Computed values

the reactant complex of the gas-phase protolysis Ni(tmeda)Cl2 + HCOOH → Ni(tmeda)(HCOO)Cl + HCl (triplet; tmeda: tetramethylethylenediamine) was studied in ωB97X-D3(BJ), where its Ni-Cl bond length (bond that breaks during the reaction) equals 2.30 Å, its Ni-Cl MBO (bond broken on reaction) equals 0.64, its H-O bond length (bond that breaks during the reaction) equals 1.00 Å, its H-O MBO (bond broken on reaction) equals 0.85, its distance between the Ni and O atoms that become bonded in the reaction equals 2.26 Å and its Mayer bond order of the Ni–O bond formed in the reaction equals 0.21.
gaseous NiCl⁻ (triplet, anion of: nickel monochloride) was studied in ωB97X-D3(BJ) (remark: a ground state's spin is unsure), where its Ni–Cl separation equals 2.234 Å.
Within ωB97X-D3(BJ), gaseous NiCl2(NCMe) (name: (acetonitrile)dichloronickel) is found to have a Ni(center)–Cl(ligand) distance of 2.132 Å, a Ni–N separation of 1.999 Å, a Cl–Ni–Cl angle of 155 degrees and a chlorine–nickel–nitrogen angle of 102 degrees.
the gas-phase TS for protolytic formation of Ni(HCOO)Cl from NiCl₂ and HCOOH with release of HCl (triplet path) was studied in ωB97X-D3(BJ), where its breaking Ni–Cl bond length equals 2.35 Å, its breaking-bond Ni-Cl MBO equals 0.52, its breaking H–O bond length equals 1.39 Å, its breaking-bond H-O MBO equals 0.24, its interatomic distance R(Ni-O) of the incipient bond equals 1.99 Å and its Mayer bond order between the bond-forming Ni and O atoms equals 0.69.
gaseous NiCl2(cod) (cod: 1,5-cyclooctadiene) was studied in PBE0-D3(BJ) (remark: a ground state's spin is unsure), where its Ni-L bond length (L bound through Cl) equals 2.181 Å, its smallest Ni-C interatomic distance, central atom to ligand equals 2.311 Å, its longest center-to-ligand Ni-C distance equals 2.366 Å, its IAO charge on the central Ni equals 1.22 e and its net atomic charge of the central nickel atom by Bader partitioning equals 1.04 e.
the reactant complex of the gas-phase insertion Ni(tmeda)Cl2 + SiH2 → Ni(SiH2Cl)(tmeda)Cl (triplet; tmeda: tetramethylethylenediamine) was studied in ωB97X-D3(BJ), where its Ni-Cl bond length (bond that breaks during the reaction) equals 2.37 Å, its Ni-Cl MBO (bond broken on reaction) equals 0.48, its distance between the Ni and Si atoms that become bonded in the reaction equals 2.84 Å, its Mayer bond order of the Ni–Si bond formed in the reaction equals 0.26, its distance between the Si and Cl atoms that become bonded in the reaction equals 2.30 Å and its Mayer bond order of the Si–Cl bond formed in the reaction equals 0.65.
the transition state of the gas-phase silylation Ni(tmeda)Cl2 + Si2H6 → Ni(tmeda)(SiH3)Cl + SiH3Cl (triplet path; tmeda: tetramethylethylenediamine) was studied in ωB97X-D3(BJ), where its breaking Ni–Cl bond length equals 2.61 Å, its breaking-bond Ni-Cl MBO equals 0.29, its length of the breaking Si–Si bond equals 2.56 Å, its Mayer bond-order index for the dissociating Si-Si bond equals 0.55, its interatomic distance R(Ni-Si) of the incipient bond equals 2.52 Å and its Mayer bond order between the bond-forming Ni and Si atoms equals 0.48.
the gas-phase ligand exchange Ni(CH2CHCH2)Cp + AlCl3 → Ni(CH2CHCH2)Cl + AlCpCl2 was studied in ωB97X-D3(BJ), where its distance between the newly bonded Ni and Cl atoms in the first product equals 2.08 Å, its Mayer bond index for the Ni-Cl bond formed in the first product equals 0.92, its Hirshfeld charge q(Ni) in the first product equals 0.16 e, its r_Al–C (new bond in product 2) equals 2.19 Å, its MBO of the newly formed Al–C bond in product 2 equals 2.18 and its Hirshfeld (stockholder) charge on the second product's Al atom equals 0.46 e.
gaseous NiCl2(OH2) (name: aquadichloronickel) was studied in ωB97X-D3(BJ), where its Ni(center)–Cl(ligand) distance equals 2.127 Å, its Ni–O separation equals 2.039 Å, its Cl–Ni–Cl angle equals 160 degrees and its chlorine–nickel–oxygen angle equals 98 degrees.
the reactant complex (RC) for the ligand-exchange reaction NiCl₂ + Si₂H₆ → NiHCl + SiH₃SiH₂Cl in the gas phase (triplet) was studied in ωB97X-D3(BJ), where its Ni-Cl bond length (bond that breaks during the reaction) equals 2.19 Å, its Ni-Cl MBO (bond broken on reaction) equals 0.84, its Si-H bond length (bond that breaks during the reaction) equals 1.53 Å, its Si-H MBO (bond broken on reaction) equals 0.71, its distance between the Ni and H atoms that become bonded in the reaction equals 1.84 Å and its Mayer bond order of the Ni–H bond formed in the reaction equals 0.25.
Within ωB97X-D3(BJ), the transition state of the gas-phase ligand exchange Ni(tmeda)Cl2 + SiH2Cl2 → NiH(tmeda)Cl + SiHCl3 (triplet path; tmeda: tetramethylethylenediamine) is found to have a breaking Ni–Cl bond length of 2.49 Å, a breaking-bond Ni-Cl MBO of 0.35, a breaking Si–H bond length of 1.56 Å, a breaking-bond Si-H MBO of 0.58, an interatomic distance R(Ni-H) of the incipient bond of 1.69 Å and a Mayer bond order between the bond-forming Ni and H atoms of 0.35.
Within ωB97X-D3(BJ), the ligand-exchange pathway from NiCl₂ + Si₂H₆ to NiHCl + SiH₃SiH₂Cl in the gas phase is found to have a first reactant's reacting Ni–Cl bond length of 2.07 Å, a Mayer bond order of the reacting Ni-Cl bond in the first reactant of 1.15, a Hirshfeld charge of Ni in the first reactant of 0.41 e, a r(Si-H) for the reacting bond of reactant 2 of 1.49 Å, a Mayer bond order of the reacting Si-H bond in the second reactant of 0.95 and a Hirshfeld stockholder charge on the Si atom where the second reactant reacts of 0.2 e.
Within ωB97X-D3(BJ), gaseous NiCl⁺ (triplet, cation of: nickel monochloride) is found to have a Ni–Cl separation of 2.027 Å.
Within ωB97X-D3(BJ), an intermediate in the gas-phase ligand-exchange reaction NiCl₂ + BH₃ → NiHCl + BH₂Cl (triplet, with both the old and the new bonds) is found to have a Ni-Cl bond length (bond that breaks during the reaction) of 2.37 Å, a Ni-Cl MBO (bond broken on reaction) of 0.43, a B-H bond length (bond that breaks during the reaction) of 1.28 Å, a B-H MBO (bond broken on reaction) of 0.68, a distance between the Ni and H atoms that become bonded in the reaction of 1.77 Å and a Mayer bond order of the Ni–H bond formed in the reaction of 0.31.
Within ωB97X-D3(BJ), the gas-phase insertion NiCl2 + SiH2 → Ni(SiH2Cl)Cl is found to have a first reactant's reacting Ni–Cl bond length of 2.07 Å, a Mayer bond order of the reacting Ni-Cl bond in the first reactant of 1.15 and a Hirshfeld charge of Ni in the first reactant of 0.41 e.
the complex of NiCl with SiH₃Cl produced in the gas-phase abstraction reaction between NiCl₂ and SiH₃ (doublet) was studied in ωB97X-D3(BJ), where its Ni-Cl bond length (bond that breaks during the reaction) equals 3.71 Å, its Ni-Cl MBO (bond broken on reaction) equals 0.00, its distance between the Si and Cl atoms that become bonded in the reaction equals 2.02 Å and its Mayer bond order of the Si–Cl bond formed in the reaction equals 1.23.
Within ωB97X-D3(BJ), gaseous NiCl (name: nickel monochloride) is found to have a Ni–Cl separation of 2.098 Å.
Within ωB97X-D3(BJ), gaseous NiCl2(OMe2) (name: dichloro(dimethyl ether)nickel) is found to have a Ni(center)–Cl(ligand) distance of 2.134 Å, a Ni–O separation of 2.031 Å, a Cl–Ni–Cl angle of 152 degrees and a chlorine–nickel–oxygen angle of 103 degrees.
Within ωB97X-D3(BJ), gaseous NiCl(OH)⁻ (doublet, anion of: chloro(hydroxo)nickel) is found to have a Ni–Cl separation of 2.164 Å, a Ni–O separation of 1.825 Å and a chlorine–nickel–oxygen angle of 178 degrees.